Simulation summary

Q: What does r2SCAN meta-GGA give for cubic HfRhPdCu in F-43m, no. 216?
A: The ⟨q<sub>Bader</sub>⟩(Hf) is 1.77 e, the ⟨q<sub>Bader</sub>⟩(Rh) is -0.94 e, the ⟨q<sub>Bader</sub>⟩(Pd) is -0.81 e and the ⟨q<sub>Bader</sub>⟩(Cu) is -0.02 e.

Task: estimate the r²SCAN+rVV10 result for Rb3Y2US6 in C2/m.
Answer: formation energy per atom -2.03 eV per atom

Q: What does r2SCAN meta-GGA give for tetragonal Pd<sub>2</sub>AuGa in P4/mmm, no. 123?
A: The CIELAB lightness L* is 80, the CIE a* is 1, the CIE 1976 b* coordinate is 6 and the chroma (C*<sub>ab</sub>) is 6.

Task: estimate the r²SCAN+rVV10 result for monoclinic C<sub>14</sub>H<sub>8</sub>Cl<sub>2</sub>CuO<sub>4</sub> in P2<sub>1</sub>/c, no. 14.
Answer: ⟨q<sub>Bader</sub>⟩(Cu) 1.23 e, ⟨q<sub>Bader</sub>⟩(H) 0.09 e, ⟨q<sub>Bader</sub>⟩(C) 0.23 e, ⟨q<sub>Bader</sub>⟩(O) -1.19 e and ⟨q<sub>Bader</sub>⟩(Cl) -0.25 e